Simulation summary

| Formula | Space group | Method | Result |
|---|---|---|---|
| monoclinic K₂TiH₂F₈ | #14 | r2SCAN shifted to the HSE06 gap | refractive index n along [010] at λ = 589 nm 1.43; 589 nm refractive index for polarization 6° off the c-axis 1.45; n (λ = 589 nm, E nearly ⊥ bc) 1.47 |
| trigonal strontium magnesium phosphide (SrMg₅P₄) | #164 | r2SCAN shifted to the HSE06 gap | n(E ⊥ c) at 589 nm 2.96; refractive index n in the crystallographic c direction at λ = 589 nm 3.09 |
| FrCuF5 | Immm | r2SCAN shifted to the HSE06 gap | refractive index n_a at 589 nm 3.93; refractive index n along [010] at λ = 589 nm 1.91; refractive index n in the crystallographic c direction at λ = 589 nm 1.92 |
| orthorhombic magnesium nickel tin oxide (MgNiSnO₄) | #74 | r2SCAN+U shifted to the HSE06 gap | refractive index n_a at 589 nm 1.88; refractive index n along [010] at λ = 589 nm 1.91; refractive index n in the crystallographic c direction at λ = 589 nm 1.91 |
| perite PbBiO₂Cl | - | r2SCAN shifted to the HSE06 gap | refractive index n_a at 589 nm 2.37; refractive index n along [010] at λ = 589 nm 2.30; refractive index n in the crystallographic c direction at λ = 589 nm 2.38 |
| triclinic FeV₃Sb₂(PO₄)₆ | #1 | r2SCAN+U shifted to the HSE06 gap | index of refraction at 589 nm along a principal axis tilted 40° from b 1.84; principal refractive index at 589 nm (9° from a) 1.86; RI at 589 nm (close to the ab-plane normal) 1.95 |
| orthorhombic lithium titanium fluoride (LiTiF₅) | #71 | r2SCAN shifted to the HSE06 gap | refractive index n_a at 589 nm 1.47; refractive index n along [010] at λ = 589 nm 1.59; refractive index n in the crystallographic c direction at λ = 589 nm 1.58 |
| monoclinic calcium pyroselenite | #15 | r2SCAN shifted to the HSE06 gap | RI at 589 nm (close to the ab-plane normal) 1.69; refractive index n along [010] at λ = 589 nm 1.90; principal refractive index at 589 nm (3° from a) 1.95 |